Computed values

Task: estimate the r2SCAN+rVV10 shifted to the HSE06 gap result for Rb2Tl2CdBr6 in No. 12.
Answer: RI at 589 nm (vibration direction 8° from a) 1.94, refractive index at 589 nm nearly normal to the ab plane 1.96 and refractive index for 589 nm light polarised parallel to the b-axis 1.97

Task: estimate the r2SCAN+U+rVV10 result for Ra2NiBr6 in No. 14.
Answer: V_zz at the Ra nucleus 9.36 ×10²¹ V/m², electric field gradient asymmetry η at the radium nucleus 0.43, V_zz at the Ni nucleus 0.27 ×10²¹ V/m², electric field gradient asymmetry η at the nickel nucleus 0.92, magnitude of C_Q(Ni) 1.06 MHz and highest ν_NQR(Ni) 0.600 MHz

Task: estimate the r2SCAN meta-GGA result for Sc2Hf5Zr5 in No. 12.
Answer: calculated band gap 0.0 eV

Task: estimate the r2SCAN+U shifted to the HSE06 gap result for Co3Mn3Sb2O16 in No. 1.
Answer: calculated excess of the optical onset over the energy gap 0.06 eV, optical absorption edge at 10 μm⁻¹ (direct transitions only) 3.33 eV, direct absorption coefficient at 589 nm 0.00 per μm and maximum theoretical PV efficiency for a 0.5-micrometer-thick absorber (direct absorption only) 9.4 %

Q: What does r2SCAN meta-GGA give for V2Ga in No. 62?
A: The D(E_F) is 0.54 per eV per atom.

Task: estimate the r2SCAN+rVV10 result for CaCuScTe3 in No. 62.
Answer: V/N 26 Å³/atom

Task: estimate the r2SCAN+rVV10 result for C12H16N2O3 in P-1.
Answer: electron density-of-states effective mass 4.0 m₀, effective density of states in the conduction band at 300 K 2e+20 cm⁻³, energy offset of the second conduction band from the first 0.00 eV, hole eff. mass 5.0 m₀, hole DOS effective mass 6.4 m₀ and effective density of states for holes at T = 300 K 4.1e+20 cm⁻³

Q: What does r2SCAN+rVV10 shifted to the HSE06 gap give for Rb3Li3As2 in No. 166?
A: The static refractive index n(0) is 2.37, the high-frequency dielectric constant is 5.63, the n(589 nm) is 2.90, the birefringence in the long-wavelength limit is 0.025, the optical anisotropy Δn (589 nm) is 0.084 and the optical absorption edge at 1 μm⁻¹ (direct transitions only) is 1.85 eV.

Q: What does r2SCAN meta-GGA give for La2PdSn6 in No. 38?
A: The spectral reflectance R(λ) at 450 nm is 52 %, the spectral reflectance R(λ) at 550 nm is 55 %, the spectral reflectance R(λ) at 633 nm is 58 % and the spectral reflectance R(λ) at 650 nm is 59 %.

Q: What does r2SCAN meta-GGA give for Sc3Ni2Si4 in No. 62?
A: The distance between the nearest nickel and silicon atoms is 2.27 Å and the distance between the nearest scandium and silicon atoms is 2.61 Å.

Q: What does r2SCAN+rVV10 give for Ba4PdAs in No. 10?
A: The elastic modulus c46 is -1.5 GPa.

Q: What does r2SCAN+rVV10 give for NdPSe4 in P-1?
A: The effective mass of electrons in the layer plane is 0.69 m₀, the electron density-of-states effective mass is 1.6 m₀, the effective density of states in the conduction band at 300 K is 4.9e+19 cm⁻³, the energy offset of the second conduction band from the first is 0.32 eV, the hole eff. mass is 1.6 m₀ and the in-plane hole effective mass m*_h,∥ is 1.6 m₀.

Q: What does r2SCAN+U give for Tl2CdCoF6 in No. 166?
A: The net magnetization is 0.0 Bohr magnetons per atom.

Q: What does r2SCAN meta-GGA give for Y2Zr3Zn2 in No. 160?
A: The real part of the dielectric function at 633 nm is 0.23 and the Im(ε) at 633 nm is 26.

Q: What does HSE06 hybrid DFT give for BaSc2S4 in No. 63?
A: The calculated direct gap E_g^dir is 2.14 eV and the calculated band-gap energy (incl. SOC) is 1.77 eV.

Q: What does r2SCAN+rVV10 give for Ba4PuCl10 in No. 87?
A: The effective mass of electrons is 0.97 m₀.

Q: What does r2SCAN+rVV10 give for C12H9Cl3N2Sn in No. 2?
A: The average Bader charge of N is -0.56 e, the average Bader charge of H is 0.08 e, the average Bader charge of Sn is 1.98 e, the average Bader charge of C is 0.02 e and the average Bader charge of Cl is -0.59 e.

Task: estimate the r2SCAN meta-GGA result for K3TaCl2F6 in P-3m1.
Answer: electron density-of-states effective mass 16 m₀, effective density of states in the conduction band at 300 K 1.6e+21 cm⁻³, energy offset of the second conduction band from the first 0.03 eV, hole eff. mass 17 m₀, hole DOS effective mass 19 m₀ and effective density of states for holes at T = 300 K 2.1e+21 cm⁻³

Q: What does HSE06 hybrid DFT give for Sc2H4S in No. 166?
A: The calculated direct gap E_g^dir is 0.39 eV, the calculated band-gap energy (incl. SOC) is 0.25 eV and the calculated spin-orbit-corrected direct band-gap energy is 0.38 eV.

Q: What does r2SCAN+rVV10 give for C13H10N2O4 in No. 2?
A: The elastic modulus c11 is 25.4 GPa, the elastic modulus c12 is 7.7 GPa, the elastic modulus c13 is 9.6 GPa, the elastic modulus c22 is 18.9 GPa, the elastic modulus c23 is 7.3 GPa and the elastic modulus c33 is 25.5 GPa.

Q: What does r2SCAN meta-GGA give for LaRhGeN in No. 129?
A: The calculated band gap is 0.0 eV.

Q: What does r2SCAN meta-GGA give for ScGe2 in No. 141?
A: The interband ε_2 at 0.5 eV is 83, the interband ε_2 at 0.75 eV is 45, the interband ε_2 at 1 eV is 33, the interband ε_2 at 1.25 eV is 29, the interband ε_2 at 1.5 eV is 23 and the interband ε_2 at 2 eV is 18.

Q: What does r2SCAN meta-GGA give for RuPt4 in No. 166?
A: The shear modulus is 85.0 GPa, the Young's modulus is 232 GPa, the Poisson ratio is 0.36, the crystal density is 19.6 g/cm³, the inverse volume compressibility is 282 GPa and the universal anisotropy is 0.51.

Task: estimate the HSE06 hybrid DFT result for MgCdSeS in No. 160.
Answer: calculated band gap 2.3 eV